| Compound | Symmetry | Theory | Remark | Result |
|---|---|---|---|---|
| Ca3Pd2 | R-3 | r²SCAN | - | enthalpy of formation -0.6 eV atom⁻¹ |
| orthorhombic Ca₂MgSb₂ | Cmc2₁, no. 36 | r²SCAN and r²SCAN+rVV10 | signs depend on the cell's orientation | electronic EO coefficient r23^el 0.70 pm/V; electronic EO coefficient r33^el 0.30 pm/V; electronic EO coefficient r51^el -0.73 pm/V; electronic EO coefficient r42^el 0.73 pm/V; electronic EO coefficient r13^el -0.71 pm/V |